crystal  space group  case  theory  remark  result
Fe5CoPt4  Pmmm  Ni substituting for Co, 1 in 4  GGA-PBEsol  -  electronic DOS in a window of about ±0.4 eV centered on the Fermi energy 0.898 states/eV per atom; degree of spin polarisation around E$_F$ -28.79 %; total magnetic moment per cell 66.5 μB; largest atomic spin magnetic moment 2.885 μB
orthorhombic Pd$_2$In(001)  Pnma, #62  8.2 Å film  r2SCAN+rVV10  -  work function 4.46 eV
tetragonal Sr$_2$Au$_3$Zn$_4$Sn  P$\bar{4}$m2, #115  -  r2SCAN+D3(BJ)-ATM  -  heat of formation -0.51 eV/atom
monoclinic Nb$_2$O$_5$  C2/m, #12  -  HSE  doubtful: two programs disagree under PBEsol  cell length a 8.446 Å; lattice constant c 5.716 Å; average nearest-neighbour interatomic distance 1.843 Å